First-principles data

## HfSiO4 (hafnium orthosilicate) (I41/amd, No. 141), biaxial ε∥ = -1%, (110) plane
HSE06+BSE results
binding energy of the lowest direct exciton: 1.051 eV
energy of the lowest bright exciton: 6.596 eV
refractive index at 589 nm with excitons: 2.008